Formula & Space group & Case & experimental value & Method & Remark & Result \\
\hline
Gd3PtGe2 & Pnma, no. 62 & - & - & PBE+U & - & formation energy -0.93 eV/atom \\
Ge2HfTiO6 & Fm-3m, no. 225 & - & - & r2SCAN & - & density 6.256 g/cm³; mean distance to the nearest neighbour 2.113 Å; lattice constant a 7.918 Å; mean distance from the Ge site to its 12 nearest neighbours 2.800 Å \\
GeBi2Sb2Te7 & P3m1, no. 156 & - & - & rVV10 & doubtful: the gap is so narrow that the bands may be inverted & hole mass (harmonic mean over directions) 0.049 m_e \\
CrMn2Si & Fm-3m, no. 225 & - & - & PBEsol & - & density of states within about 0.2 eV of the Fermi level 0.856 states/eV per atom; mean Fermi velocity 2.295 10⁵ m/s \\
Ga3AlN4 & P-4m2, no. 115 & - & - & PBEsol & - & lowest optical phonon at the zone centre (negative if imaginary) 148.2 cm⁻¹ \\
SiC & P-6m2, no. 187 & under uniaxial strain of +2% in the [1-100] direction & unstrained SiC (alpha, wurtzite, P63mc): hole mass 1 m_e (300 K) & LAK & doubtful & hole mass (harmonic mean over directions) 0.804 m_e \\
Mg2TiGeO6 & R3, no. 146 & under uniaxial strain of -0.8% in the [0001] direction & - & LDA & - & hole mass (harmonic mean over directions) 1.596 m_e \\
theta-Al2O3 & - & under uniaxial strain of +4.5% in the [010] direction, other dimensions fixed & - & PBE & - & mean electron effective mass 0.35 m_e \\